Formula  Case  Theory  Remark  Molecular E_ads, negative for exothermic adsorption [eV]
a-SiO₂ slab with 4.1 surface OH per nm²  H2 adsorbed on a full inhibitor layer of (dimethylamino)trimethylsilane (bound by SiMe3(NMe2) + H* → SiC3H9* + C2H7N; 2.8 per nm²), 1.45 nm² supercell  optB88-vdW//r2SCAN+rVV10  r2SCAN+rVV10 missed its lab check on layers' densities and losses; one patch of a glass that a learned potential made; the slab has a lower form  -0.05